| compound | symmetry | case | method | remark | result | lab value |
|---|---|---|---|---|---|---|
| In-Ga-O in the amorphous phase (In:Ga at. ratio 3:1) | - | In atom (bonded to 6 O; 3.66 Å from the defect) at an O vacancy holding one H (charge +1; as H on metal; the missing O was bonded to 2 In and 1 Ga; nearest metals Ga at 1.8 Å, In at 2.6 Å, In at 2.6 Å, Ga at 2.9 Å and In at 3.6 Å) | r2SCAN | not checked against measurements; a learned potential made the glass; without the cell's charged background, about 0.2 eV higher per unit of positive charge; with the core hole its sign may differ | initial-state ΔBE(In 1s) vs. the In mean in the defect-free film -0.29 eV; initial-state In 1s core-level shift (CLS) from the same atom's binding energy in the pristine structure -0.02 eV | - |
| ZnO (P63mc) with F on 2.08% of the O sites (8.8×10²⁰ cm⁻³) | - | periodic array of neutral dopants, at the undoped r2SCAN lattice, no spin-orbit coupling | TASK on r²SCAN geometries | not checked against measurements | number of conduction-band electrons per donor 1 | - |
| H2 on the 0.25 ML hcp-O (2×2) precovered Ru(0001) surface | - | adsorbed as the whole molecule, 0.99 per square nanometre | rev-vdW-DF2 | partly dissociated, with a bond stretched by over 18% | shortest bond length between an H atom of the adsorbate and an Ru atom of the surface 1.78 Å | - |
| aqueous oxidation of the Si-H bond of Si-H on the dimer of a nine-atom cage cut from Si(100) and capped with H (a cluster model of silicon) by HO2⁻ | - | microsolvated by 3 additional H2O, c(etchant) = 1 mol/L, oxidation in multiple steps | PBE0-D3(BJ)/SMD//B3LYP-D4 | this method missed its lab check; the change with temperature is unreliable | log10 of the Eyring rate constant per bond (s⁻¹) at 80 °C and 1 M etchant 1.2 | - |
| free-standing (111) slab of polar orthorhombic (Pca21) Hf0.5Zr0.5O2 with 8 cation layers | - | polar c axis, layer-by-layer Hf/Zr ordering, 4 adsorbed H2O per face per 45 Å² surface unit cell | r²SCAN+rVV10 | not checked against measurements | polar displacement in the middle of the film as a fraction of the bulk value, along the bulk displacement direction 75 %; magnitude of the in-plane relative cation–anion displacement in the middle of the slab 0.222 Å; polar displacement Δz (cation minus anion) in the central layers of the slab, toward the positive surface 0.058 Å | - |
| bare TiN(100) | - | reaction [C2H3O2]* + MoOF4 → F* + [C2H3O2]MoOF3* at a full inhibitor layer of acetic acid (bound by AcOH → C2H3O2* + ½ H2; 5.6 per nm²), 1.78 nm² cell | optB88-vdW//r²SCAN+rVV10 | not checked against measurements; its electronic state is in doubt; the adsorbed precursor is ionized, so this holds only at about one per cell | transition-state energy relative to the adsorbed state 0.66 eV | - |
| surface Al vacancy on P21/m AuAl(10-1) with Al/Au termination | - | ideal cleavage, energetically preferred termination, indexed in the cell with β = 92° | r2SCAN | not checked against measurements; a lower form of the defect may exist; may depend on the cell's size; this ideal face wouldn't be stable in equilibrium | effective formation energy E_f,eff at T = 300 °C, referenced to the stoichiometric bulk 0.77 eV | - |
| the aqueous equilibrium [Al(HSO4)(H2O)5]²⁺ ⇌ [Al(SO4)(H2O)5]⁺ + H⁺ | - | ligand, in any protonation state: sulfate | DLPNO-CCSD(T)/CBS//B3LYP-D4 plus ωB97M-V/SMD solvation with no outer waters and a literature proton hydration energy | the same calculation in ωB97M-V/SMD missed its lab check; the method's mean absolute error on like measurements is 4.4 log units | acid dissociation constant (pKa) at 25 °C -7.8 | - |
| the aqueous conversion of [Sb(OH)2(H2O)2]⁺ (seesaw, singlet) to [Sb(OH)2(H2O)3]⁺ (square pyramidal, singlet) | - | balanced by liquid water | ωB97M-V/SMD//B3LYP-D4 with 12 explicit outer waters and a learned potential's vibrations | not checked against measurements; unsure by about 10 kJ/mol | standard Gibbs energy change (ΔG°, 25 °C) 14.0 kJ/mol | - |
| formation of TiCl* and HCl* from TiCl2* and H* on Al-terminated γ-TiAl(110) | - | - | rev-vdW-DF2 | this method missed its lab check | Ea relative to separately adsorbed reactants 2.45 eV | - |
| Me-amd loss from adsorbed Al(Me-amd)Cl2, giving AlCl2* + Me-amd*, on Al/Ir-terminated IrAl(110) | - | Me-amd: N,N'-dimethylacetamidinate | harmonic transition-state theory on RPBE//rev-vdW-DF2 | a lower minimum than the products' lies just after the saddle | log₁₀(k_−1/s⁻¹), reverse step, per site with θ = 1 for each reacting adsorbate, T = 300 °C 10.8 | - |
| homogeneous gas-phase protolytic reaction between TaF5 and HCOOH producing Ta(HCOO)F4 and HF | - | - | ωB97X-D3(BJ) | - | entropy change of the reaction at 298 K and 1 bar -29.2 J/(mol K); zero-point vibrational energy contribution to the heat of reaction -6.1 kJ/mol | - |
| m-HfO2 (-111) slab in vacuum (P21/c, 6 cation layers) | - | 2×1 cell, bare, doped with 1 Si for Hf per 87 Å² cell, dopants in the second cation layer | r²SCAN on r²SCAN+rVV10 geometries | the same calculation in r2SCAN+rVV10 missed its lab check | segregation energy E_seg with respect to the middle of the film (negative values favor segregation) -0.068 eV per Si | - |
| amorphous In-Ga-Zn oxide (In:Ga:Zn = 1:3:6) | - | Ga atom (bonded to 4 O; 2.82 Å from the defect) at interstitial H (charge -1; as a hydroxyl; nearest metals Zn at 2.5 Å, Zn at 2.6 Å, Zn at 2.7 Å, Ga at 2.8 Å and Ga at 2.8 Å) | r2SCAN | such values missed their lab check; a learned potential made the glass; metals trap two of the electrons, and in HSE06 such forms are almost never as stable as charge +1 | ⁷¹Ga quadrupole coupling constant (C_Q) 15.5 MHz; asymmetry parameter of the nuclear quadrupole interaction 0.65 | - |
| the aqueous cleavage of the Si-O bond of Si(OH)F2-OSiH3 (a cluster model of SiO2) by H2F3⁻ | - | 3 further explicit waters, etchant at 1 mol/L, associative path | ωB97M-V/SMD//B3LYP-D4 | this method missed its lab check | Gibbs free energy of the reactant complex relative to the separated reactants at 25 °C 24.0 kJ/mol; G_rel of the 1st TS (Si–F formation with 2-fold H transfer, 25 °C, separated reactants as reference) 24.9 kJ/mol; Gibbs free energy at 25 °C of adduct intermediate Int1 referenced to the infinitely separated reactants -0.2 kJ/mol; G(TS2) − G(separated reactants) for H transfer at 25 °C 5.7 kJ/mol; relative Gibbs energy of the adduct INT2 (25 °C, separated reactants as zero) 3.9 kJ/mol; free energy of the third transition state (Si–F bond forming, hydrogen transfer) with respect to the isolated reactants at 25 °C 16.3 kJ/mol | - |
| the gas-phase dissociative electron attachment e⁻ + SnHF → SnH⁻ + F | - | - | r²SCAN-D4//ωB97X-D3(BJ) | not checked against measurements | thermodynamic threshold energy at 0 K 3.63 eV | - |
| bare (010) surface of NiSi (space group Pnma, b < a and b < c) | - | C atom (bonded to H, N and C) of intact adsorbed pyridine, θ = 0.89 nm⁻² | PBEsol ΔSCF on r²SCAN+rVV10 geometries | its lab check passed, but had no case like this; the thin slab distorts; the surface is metastable, as it has a lower form | carbon 1s electron binding energy below the Fermi level after calibration against a single experimental peak 285.07 eV | - |
| AlN(0001) with θ(NH2) = 0.75 and θ(NH3) = 0.25 per top-layer Al atom | - | reaction N-H* + Ru(cymene)(chd) → N-Ru(cymene)(chd·H)* (Ru(cymene)(chd) = (1,3-cyclohexadiene)(p-cymene)ruthenium), 1.00 nm² surface unit cell, gas-phase pressure of 10 Pa | transition-state theory on rev-vdW-DF2//r²SCAN+rVV10 | this method missed its lab check on sticking probabilities; a higher saddle may lie on the way; a lower path may exist; crowded by its periodic images; includes a surface proton's move; the polar slab has an unscreened field; the product can fall back, so it assumes a further step that takes 1 s | log10 of the site-normalised net rate (s⁻¹) at 150 °C, parallel reactions not considered -24.2; log10 of the site-normalised net rate (s⁻¹) at 250 °C, parallel reactions not considered -22.6; log10 of the site-normalised net rate (s⁻¹) at 350 °C, parallel reactions not considered -21.4; log10 of the site-normalised net rate (s⁻¹) at 450 °C, parallel reactions not considered -20.6 | - |
| Au | Fm-3m | Ge on Au's site | r2SCAN | - | relaxation volume V_rel calculated with a supercell of 216 lattice sites 0.7 Å³; d_min(defect–Au) 2.91 Å; Bader charge on the Ge point-defect atom 0.50 e | - |
| α-quartz SiO2 | P3221 | C on O's site next to interstitial Cu, charge 0, spin 1/2, about C1 symmetry, nucleus: O with 2 Si at 1.61 to 1.63 Å, 2.79 Å from the atom with the most spin | r²SCAN on HSE06 geometries | in a test radical the isotropic part was over 25% off the all-electron value | a_iso(¹⁷O) -3.98 MHz; electron–nuclear dipolar coupling constant T for ¹⁷O (A∥ = A_iso + 2T) -3.51 MHz | - |
| W(110)-(2×1)-O (0.5 ML, threefold hollow sites) | - | reaction Hf(NMe2)4 → C8H23HfN4* + H* (by C-H scission, on the surface's metal atoms; Hf(NMe2)4 = tetrakis(dimethylamido)hafnium), 1.13 nm² surface unit cell, gas-phase pressure of 10 Pa | transition-state theory on rev-vdW-DF2//r²SCAN+rVV10 | this method missed its lab check on sticking probabilities; the adsorbed molecule has a nearly broken bond; with estimated vibrations | Arrhenius activation energy for reaction from the adsorbed state (250 °C) 0.55 eV; base-10 logarithm of the unimolecular rate constant from the adsorbed state in s⁻¹ at 250 °C 7.8 | - |
| β-Ga2O3 | C2/m | interstitial As | r²SCAN with HSE06 band edges | a lower state may be missing | zero-phonon transition energy for hole capture by the q = +1 defect 2.61 eV; lattice relaxation energy for hole capture by the +1 charge state 1.51 eV; average phonon energy for hole capture in charge state +1 42 meV; lower bound on the electron–phonon coupling strength (Huang–Rhys S) for hole capture at defect charge +1 35.6; classical energy barrier for hole capture by multiphonon emission at charge +1 0.20 eV; luminescence band width at 300 K for capture of a hole by the defect with charge +1 0.72 eV | - |
| Si2W | I4/mmm | interstitial Co diffusion | optB86b-vdW on r²SCAN geometries | not checked against measurements | migration barrier Em (∥ [001]) 3.77 eV; upper bound on the 3D migration barrier 3.83 eV | - |
| free pair of neutral tin and lanthanum atoms | - | lowest-energy electronic solution found, head-on encounter, energy as ECM | scalar-relativistic PBE0 | not checked against measurements | distance of closest approach at 1000 eV 0.739 Å; distance of closest approach at 3000 eV 0.533 Å | - |
| gas-phase dissociative electron attachment e⁻ + SnCp → Sn + Cp⁻ | - | - | CCSD(T)//ωB97X-D3(BJ) | not checked against measurements; an atom's spin-orbit lowering may be too small | thermodynamic threshold energy at 0 K 0.57 eV | - |
| TiO2:Zn (rutile, 2 Zn_Ti + 2 V_O in 8 f.u.) | - | lowest-energy configuration found, zero stress, space group P1 | DD-PBE0 on r²SCAN+rVV10 geometries | not checked against measurements; the rutile cell is probably only metastable | calculated E_gap 4.10 eV | - |
| 3C-SiC | F-43m | Mo on Si's site, neutral, 2 unpaired electrons | HSE06 | from a small supercell, whose images affect the defect strongly | on-site IFC of Mo (isotropic) 21.7 eV/Å² | - |
| Mo | Im-3m | P = 4 GPa, hydrostatic and constant | PBEsol | - | unit-cell parameter a 3.116 Å | Mo (bcc, Im-3m) at ambient pressure: a = 3.147 Å (high-purity compact metal) |
| *PF3 → *PF2 + *F on t-MoSi2(112) (tetragonal phase, Si-terminated) | - | - | harmonic transition-state theory on rev-vdW-DF2 | this method missed its lab check on barriers | base-10 logarithm of the forward reaction rate constant in s⁻¹ at 200 °C 12.2; base-10 logarithm of the forward reaction rate constant in s⁻¹ at 300 °C 12.2; base-10 logarithm of the forward reaction rate constant in s⁻¹ at 400 °C 12.3; log₁₀(k_−1/s⁻¹), reverse step, per site with θ = 1 for each reacting adsorbate, T = 300 °C 0.1; log10 γ at 300 °C, γ = reaction probability per gas-surface collision -1.9 | - |
| gas-phase ion-pair formation e⁻ + Hf(OiPr)3 → Hf(OiPr)2⁺ + OiPr⁻ + e⁻ | - | - | PBE0-D3(BJ)//ωB97X-D3(BJ) | not checked against measurements | thermodynamic threshold energy at 0 K 9.09 eV | - |
| polar orthorhombic (Pca21) Hf0.5Zr0.5O2 with Ga on 6.25% of the cation sites and compensating vacancies on 1.56% of the O sites | - | (001) film at +1% biaxial strain, one quasi-random Hf15Zr15Ga2O63 cell, single domain, axis 1 the long one and 3 along the polarization as counted from fluorite | r²SCAN+rVV10 | not checked against measurements | C11 291 GPa; C22 377 GPa; C33 380 GPa; C23 124 GPa; C13 91 GPa; C12 103 GPa | - |
| Al | Fm-3m | free-standing 2.35 nm diameter [100] nanowire, 109 atoms per repeat | r2SCAN | - | average change in bond distances from the unrelaxed bulk cut to the optimized geometry -0.2 %; maximum transverse internuclear separation d_max in the wire 23.0 Å | - |